When bis(cyclopentadienyl)dimethylhafnium adsorbed on a full inhibitor layer of bis(dimethylamino)dimethylsilane (bound by SiMe2(NMe2)2 → SiC4H12N* + C2H6N*; 1.3 per nm²), less one molecule per cell, on bare W(110) surface (lateral cell area 1.48 nm², under 10 Pa of gas) is calculated with transition-state theory on rev-vdW-DF2//r²SCAN+rVV10 (remark: not checked against measurements; with estimated vibrations), the log10 of the equilibrium fractional coverage by the intact molecule at 250 °C, ignoring reactions is -0.1.
When p-toluidine adsorbed on a-SiO2 (4.1 OH/nm²) (lateral cell area 1.45 nm², under 10 Pa of gas) is calculated with transition-state theory on rev-vdW-DF2//r²SCAN+rVV10 (remark: not checked against measurements; one patch of a glass that a learned potential made; the slab has a lower form), the log10 of the equilibrium fractional coverage by the intact molecule at 250 °C, ignoring reactions is -4.6.
We ran transition-state theory on optB88-vdW//r²SCAN+rVV10 on HfCl4 adsorbed on a full inhibitor layer of HCOOH (bound by HCOOH → CHO2* + ½ H2; 6.7 per nm²), less one molecule per cell, on bare Cu(111) surface (lateral cell area 1.48 nm², under 10 Pa of gas) (remark: not checked against measurements; with estimated vibrations) and found that its log10 of the equilibrium fractional coverage by the intact molecule at 250 °C, ignoring reactions is 0.0.
When bis(ethylcyclopentadienyl)ruthenium adsorbed on a full inhibitor layer of 1,2,4-triazole (bound by triazole → C2H3N3*; 3.8 per nm²) on bare Ru(0001) surface (lateral cell area 1.57 nm², under 10 Pa of gas) is calculated with transition-state theory on rev-vdW-DF2//r²SCAN+rVV10 (remark: not checked against measurements; with estimated vibrations), the log10 of the equilibrium fractional coverage by the intact molecule at 250 °C, ignoring reactions is -8.4.
We ran transition-state theory on optB88-vdW//r²SCAN+rVV10 on MoO2Cl2 adsorbed on a full inhibitor layer of benzotriazole (bound by benzotriazole + NH2* → C6H4N3* + NH3; 3.4 per nm²), less one molecule per cell, on a-Si3N4 slab terminated by NH2 (4.3 nm⁻²) and NH (4.3 nm⁻²) (lateral cell area 1.16 nm², under 10 Pa of gas) (remark: not checked against measurements; one patch of a glass that a learned potential made; the slab has a lower form; with estimated vibrations) and found that its log10 of the equilibrium fractional coverage by the intact molecule at 400 °C, ignoring reactions is -4.7.
When MoO2Cl2 adsorbed on a full inhibitor layer of butylphosphonic acid (bound by BuPO3H2 + H* → PC4H10O3* + H2; 5.1 per nm²) on silicon (100) surface, 2×1 dimer reconstruction, with one hydrogen atom on each dimer atom (lateral cell area 1.18 nm², under 10 Pa of gas) is calculated with transition-state theory on optB88-vdW//r²SCAN+rVV10 (remark: not checked against measurements; with estimated vibrations), the log10 of the equilibrium fractional coverage by the intact molecule at 400 °C, ignoring reactions is -9.2.
We ran transition-state theory on optB88-vdW//r²SCAN+rVV10 on SiH2I2 adsorbed on a full inhibitor layer of aniline (bound by aniline → C6H6N* + ½ H2; 4.5 per nm²) on bare TiN(100) (1.78 nm² cell, gas at 10 Pa) (remark: not checked against measurements; with estimated vibrations) and found that its log10 of the equilibrium fractional coverage by the intact molecule at 400 °C, ignoring reactions is -10.4.
We ran transition-state theory on rev-vdW-DF2//r²SCAN+rVV10 on H2 adsorbed on amorphous Al2O3 with 7.2 OH per nm², carrying the product of MoF6 → MoF5* + F* (with one of the surface's O pulled off it and onto the Mo in the product's settled form, so that the unit has no bond to the surface) (lateral cell area 1.11 nm², under 10 Pa of gas) (remark: not checked against measurements; one patch of a glass that a learned potential made; the precursor's own reaction is doubtful; the slab has a lower form) and found that its log10 of the equilibrium fractional coverage by the intact molecule at 250 °C, ignoring reactions is -8.4.